Calculated properties

With DFT-PBEsol, we obtain for La incorporated on the Sr sublattice in tetragonal SrPdSb (I4$_{1}$md) (1 out of 10) a substitution energy of -0.62 eV.
Calculations on Ba substituting for Rb in Rb2MnBr4 (I4/mmm) (1 in 8) with AM05 (remark: doubtful: it includes the strain energy of another functional's geometry) yield a substitution energy of -0.31 eV.
Calculations on Fe incorporated on the Pd sublattice in orthorhombic TaPd$_{2}$ (Immm) (1 out of 18) with DFT-r2SCAN yield a substitution energy of 1.33 eV.
Calculations on Au substituting for Zn in ilmenite-type ZnGeO3 (R-3) (1 in 8) with AM05 (remark: doubtful: it includes the strain energy of another functional's geometry) yield a substitution energy of 5.21 eV.
With DFT (LDA), we obtain for Se substituting for P (site 1 of 4) in Ga5AlP6 (Pmm2) (1 in 12) (remark: doubtful: it includes the strain energy of another functional's geometry) a substitution energy of 0.66 eV.
With PET-OMAD-S (machine-learned potential), we obtain for Si incorporated on the Ga sublattice in rhombohedral Sc$_{4}$RuCu$_{2}$Ga (R-3m) (1 out of 4) a substitution energy of -0.30 eV.
Calculations on Al substituting for Hg (site 1 of 3) in MgCd3Hg3S7 (P1) (1 in 6) with MACE-MPA-0 (machine-learned potential) yield a substitution energy of -1.98 eV.
With DFT-PBEsol, we obtain for Cr incorporated on the Sn sublattice in niggliite (PtSn) (1 out of 16) a substitution energy of 2.05 eV.
Calculations on Nb incorporated on the Ta sublattice in orthorhombic copper(II) tantalate (Imm2) (1 out of 8) with DFT-HSE06 yield a substitution energy of 0.70 eV.
Calculations on Ni substituting for Fe in L10 FePt (P4/mmm) (1 in 16) with DFT-PBEsol yield a substitution energy of 0.11 eV.
Calculations on Ta incorporated on the Ti sublattice (site 1 of 2) in orthorhombic Ti$_{2}$MoC$_{3}$ (Pnma) (1 out of 16) with vdW-DF3-opt2 (remark: doubtful: it includes the strain energy of another functional's geometry) yield a substitution energy of 0.65 eV.
With DFT-r2SCAN, we obtain for C substituting for O in geikielite (MgTiO3) (R-3) (1 in 24) a substitution energy of 9.11 eV.